Calculated properties

LiScUSe4 (#74) / r2SCAN+rVV10 / quadrupole coupling size (Sc): 1.95 MHz / highest NQR line (Sc): 0.412 MHz
BaNiAuSn2 (P4/nmm) / r2SCAN / volume: 23.9 Å³/atom
Fr2LiCeCl6 (#225) / r2SCAN+U shifted to the HSE06 gap / onset of direct absorption at 10 per μm: 7.82 eV / direct absorption at 589 nm: 0.00 per μm / efficiency of an ideal solar cell 0.5 μm thick by direct absorption: 0.0 %
MgAuAl (#62) / r2SCAN / wavelength (dip in reflectance): 430 nm / reflectance (dip in reflectance): 57 %